First-principles data

According to HISS, a (001)-oriented film of YAgS$_2$ (slab thickness of about 12 Å, indexed in the ordered cell, S atoms nearest the surface replaced with Se) has an ionization potential of 6.53 eV.